DFT results

Mn2 Nb1 Zr1 (Fm-3m) by r²SCAN -> atomic volume 15.1 Å3/atom